barium titanate [Cmcm], under 4 GPa pressure; r2SCAN; G$_{VRH}$: 93.89 GPa; VRH-averaged elastic modulus E: 238.8 GPa; enthalpy with the Pm-3m phase taken as zero: 244.8 meV per atom; vs lab value: BaTiO3 (P4mm) at ambient pressure: Young's modulus 110 GPa (298 K, poled ceramic); BaTiO3 (tetragonal, P4mm) at ambient pressure: shear modulus 67 GPa (polycrystal, 293 K)
Ba$_2$BiSbO$_6$ [R-3], -1.6% (10-10) biaxial strain; HSE06@PBE; theoretical band-gap energy: 2.98 eV